Computed values

harmonic transition-state theory on r²SCAN+rVV10//rev-vdW-DF2 run on the reaction Ti(N(CH3)2)3(Cp)* → Ti(CH3NCH2)(N(CH3)2)2(Cp)* + H* on Si-terminated C54-TiSi2(111) precovered with 13.2 H per nm², 1.82 nm² cell (remark: the same calculation in rev-vdW-DF2 missed its lab check on clean surfaces' barriers; the layer has a lower arrangement that the search missed; the surface itself rearranges; counts from the reactant's rearranged layer; the top may be too high, as its layer is in a higher form than the reactant's; the search may have missed a lower arrangement of the layer; may include a further rebuilding of the surface; no saddle, and the path may rise further; may be too fast, as any rise to the separated fragments isn't counted) finished: log10 of the reactive sticking coefficient at 300 °C, neglecting site blocking by the layer = -9.8
LAK on r²SCAN geometries run on amorphous oxide of In and Ga in the atomic ratio 2:1, O atom (bonded to 1 In and 2 Ga at 1.86 to 2.01 Å), pristine, quenched model 6 (remark: such values missed their lab check; a learned potential made the glass) finished: ¹⁷O QCC (C_Q) = 4.18 MHz
ωB97X-D3(BJ) run on gas-phase protolysis Cu(dmap)2 + CH3CH(CH3)OH → Cu(CH3CH(CH3)O)(dmap) + Hdmap, Hdmap: 1-dimethylamino-2-propanol, dmap: 1-dimethylamino-2-propoxide finished: length of the reacting Cu–O bond in the first reactant = 1.88 Å, Mayer's bond order for the reacting copper-oxygen bond in the first-listed reactant = 1.17, q_Hirshfeld(Cu) in the first reactant = 0.57 e, reacting H-O bond distance in reactant 2 = 0.96 Å, second-reactant Mayer bond order for the H–O bond that undergoes reaction = 0.98
r²SCAN+rVV10//rev-vdW-DF2 run on SiH3Cl adsorbed on Si-terminated PtSi(011) (axes b < a < c) precovered with 6.3 Cl per nm², surface cell area 1.58 nm² (remark: the same calculation in rev-vdW-DF2 missed its lab check on clean surfaces) finished: chemisorption or physisorption energy (negative if bound) = -0.28 eV, change in adsorption energy relative to the clean surface (positive = weaker binding) = 0.07 eV
rev-vdW-DF2 run on a-SiO2 terminated by OH at an areal density of 4.1 nm⁻², band of the Si-O stretch of OH bonded to Si (the lower in wavenumber of 2 such; 2 modes per cell) at the reacting site after the step O-H* + SiMe3(OMe) → O-SiMe2(OMe)* + CH4, cell area 1.5 nm² (remark: such values missed their lab check in r2SCAN+rVV10; one small patch, and a learned potential made the glass; the product may have lower forms) finished: intensity-weighted mean harmonic frequency = 924 cm^-1
HISS run on monoclinic gallium oxide, V_Ga-Zr_Ga complex, first Ga site 4-coordinate by O, mean 1.84 Å, second Ga site 4-coordinate by O, mean 1.84 Å, spin-only moments 1 μB (charge -1) and 0 μB (charge -2), charge -1 in a higher-lying local minimum (remark: it has rearranged away from the named sites; one charge is never the lowest (negative U); such values missed their lab check) finished: classical (Franck-Condon) emission energy for radiative electron capture at charge -1 = 1.73 eV, vertical defect-to-conduction-band transition energy, initial charge -2 = 4.69 eV
r²SCAN+rVV10 run on hydroxylated bixbyite Y2O3(111), with 3.1 bridging OH per nm², C atom (in C2H6Al; bonded to 3 H and Al; C-Al 1.97 Å) of the adsorbed product of the step O-H* + AlMe3 → O-AlMe2* + CH4, coverage 0.52 per nm² (remark: the product may have lower forms) finished: C–H bond length = 1.10 Å, height relative to the topmost heavy atom of the surface before adsorption = 2.2 Å
LAK on r²SCAN geometries run on amorphous oxide of Ga and Zn in the atomic ratio 1:2, O atom (bonded to 1 Ga and 2 Zn; 3.82 Å from the defect) at an O vacancy (charge +2; the missing O was bonded to 1 Ga and 3 Zn; nearest metals Zn at 2.3 Å, Zn at 2.4 Å, Zn at 2.7 Å, Ga at 3.0 Å and Ga at 3.5 Å) (remark: such values missed their lab check; a learned potential made the glass) finished: ¹⁷O QCC (C_Q) = 5.14 MHz
PBEsol on HSE06 geometries run on alpha-Al2O3 (R-3c), Hf on Al's site next to Si on Al's site, charge -1, spin 1/2, about C3 symmetry, nucleus: Al with 6 O at 1.85 to 1.98 Å, 4.69 Å from the atom with the most spin, mean of 3 alike (remark: this charge is never the stable one; the isotropic part lacks core polarization) finished: isotropic ²⁷Al HFCC = 13.9 MHz, b(²⁷Al) = (A_∥ − A_iso)/2 = 0.47 MHz
r²SCAN molecular dynamics run on molybdenum (100) (clean starting surface, added sulfur coverage 5.1 nm⁻²), recoil ejection of Mo from the surface, Mo launched straight out along the surface normal, E_recoil = 7.681 eV, 9×Mo-Mo + 2×Mo-S bonds, 1.06 Å under the highest atom, A = 0.79 nm², T = 0 K, one run finished: E_⊥(Mo) at t = 149.39 fs = 0.74 eV, E_⊥(Mo) at t = 196.1 fs = 0.45 eV, E_⊥(Mo) at t = 251.31 fs = 0.36 eV
DD-PBE0 on HSE06 geometries run on wurtzite gallium nitride (P63mc), P_N-Fe_Ga complex, charge +1, spin 2, about C3v symmetry, nucleus: N with 1 Fe at 1.91 Å and 3 Ga at 1.96 to 1.98 Å, 1.91 Å from the atom with the most spin, mean of 3 alike (remark: may be spin-contaminated) finished: isotropic hyperfine parameter A_iso of ¹⁴N = 3.85 MHz, dipolar hyperfine coupling T of ¹⁴N (A∥ = A_iso + 2T) = 0.85 MHz, e²Qq/h (¹⁴N) = 0.64 MHz, net spin within the atom's Voronoi cell = 0.141 electrons
r2SCAN run on Ru grain-boundary diffusion in the Σ = 11 (113)[1-10] symmetric tilt GB of FCC Ir (remark: this method missed its lab check; not relaxed in its magnetic state) finished: segregation energy relative to the most stable site in bulk Ir (negative = favourable) = -0.01 eV
HSE06//r²SCAN+rVV10 run on β-Si3N4(10-10) (bare starting surface) after loss of 0.8 N/nm² and uptake of 3 Br per N lost, 1.32 nm² surface cell (remark: a rebuilt layer, which a real surface needn't reach) finished: shift of the vacuum level from the unmodified surface, relative to the potential deep in the slab = -0.12 eV
PBEsol ΔSCF on r²SCAN+rVV10 geometries run on InGaZnO4 (amorphous, 6.9 surface OH per nm²), N atom (in C7H11NZr; bonded to 2 C and Zr, and to Ga of the surface) of the adsorbed product of the step O-H* + O-Zr(C5H5)(NMe2)2* → (O)2Zr(C5H5)(NMe2)* + HNMe2 (earlier: ZrCp(NMe2)3 binds at O-H and loses NMe2 as HNMe2), at a coverage of 0.86/nm² (remark: its lab check passed, but had no case like this; one small patch, and a learned potential made the glass; the surface is metastable, as it has a lower form; the product may have lower forms) finished: N 1s BE (vs. E_vac of the adsorbate-free surface, one-point calibration to experiment) = 404.06 eV
B2GP-PLYP-D3(BJ)//ωB97X-D3(BJ) run on gas-phase dissociation SeH(NEt2) → SeH + NEt2 (remark: not checked against measurements) finished: bond dissociation energy at 0 K = 1.98 eV
r2SCAN run on amorphous oxide of Ga and Zn in the atomic ratio 1:5, Zn atom (bonded to 4 O; 3.78 Å from the defect) at interstitial H (charge +1; as a hydroxyl; nearest metals Zn at 2.3 Å, Zn at 2.4 Å, Zn at 2.4 Å, Ga at 2.6 Å and Zn at 3.1 Å) (remark: not checked against measurements; a learned potential made the glass; includes a lasting rearrangement of the glass; without the cell's charged background, about 0.2 eV higher per unit of positive charge; with the core hole its sign may differ) finished: initial-state contribution to the Zn 1s binding energy shift from the average over Zn atoms in the defect-free film = -0.18 eV, initial-state ΔBE(Zn 1s) vs. the same atom without the defect = 0.02 eV